Calculated properties

Crystal & System & Method & Remark & Leaving-group distance d(Ga–O_lg) at the attacked Ga [Å] & Ga···N separation of the attacked centre and the guest molecule's N [Å] & Separation of the migrating hydrogen from the molecule-derived nitrogen [Å] & d(O_leaving–H_transferred) [Å] \\
\hline
glassy Ga$_2$O$_3$ & reaction Ga-O + NH3 → Ga-NH2 + H-O of one molecule with one Ga-O bond, at one 1.84 Å bond picked as typical, with the attacked Ga bonded to 4 O, and the leaving O to 3 Ga at angles of 114° and 114° to the bond, with the molecule beside it, before it reacts & r2SCAN+rVV10 & a learned potential made the glass; other bonds change too & 1.85 & 3.77 & 1.02 & 3.34 \\